Simulation summary

Q: What does DFT-LDA give for HfVNb2N4 [P2/m]?
A: The mean V-site bond distance (CN = 6) is 2.109 angstrom.

Q: What does GW (G0W0 from PBEsol) give for ScAlN2 [P4/mmm] (+1.6% biaxial strain in the (110) plane, other dimensions held)?
A: The theoretical minimum direct band gap is 1.903 eV.